one Zn atom on unsupported monolayer 1H-MoS₂ with a 21.8° tilt boundary of pentagon-heptagon pairs, S-S bonded by RPBE on r²SCAN+rVV10 geometries (remark: not checked against measurements; the saddle is unconfirmed) => penetration barrier through the sheet from the most stable site 0.67 eV
Ni1 Pd2 Te2 [Ibam, orthorhombic], r2SCAN cell and atomic positions, with b > a > c by HSE06 + Boltzmann transport with a constant mean free path (remark: not checked against measurements) => transverse Lorentz-force magnetoresistance Δρ/ρ (mean over three axes, B × MFP = 100 T nm) 4.5 %, transverse Lorentz-force magnetoresistance Δρ/ρ (mean over three axes, B × MFP = 1000 T nm) 79 %, longitudinal orbital MR ratio [ρ(B) − ρ(0)]/ρ(0) at Bℓ = 100 T nm, three-axis mean 1.9 %, longitudinal orbital MR ratio [ρ(B) − ρ(0)]/ρ(0) at Bℓ = 1000 T nm, three-axis mean 29 %